{"compound": "RhYF6", "space_group": "R-3", "system": "lead-on-rhodium substitution (PbRh), 1/4 substitution", "method": "r2SCAN0", "calculated occupied-unoccupied gap [eV]": 2.247, "total spin moment ms of the cell [Bohr magnetons]": 1, "largest single-site spin moment (m_max) [Bohr magnetons]": 0.415}
{"compound": "Ga2Ag2Mg2Se5I", "space_group": "Cm", "system": "middle pair", "method": "HSE06", "calculated occupied-unoccupied gap [eV]": 0.000}